HSE06 ΔSCF predicts that a Si atom (bonded to 2 O at 1.63 to 1.64 Å and 2 N at 1.79 Å; 2.8 Å into the amorphous SiO2 from the interface) in a stack of nitrogen-containing SiO2 on the (001) surface of silicon (remark: atoms' shifts narrowly missed their lab check; one small model of the interface; the frozen core made Si's shifts 12% too large in test molecules; includes this model's interface dipole) has a core-level Si 2p binding-energy shift (relative to the mean line inside the Si) of 3.88 eV.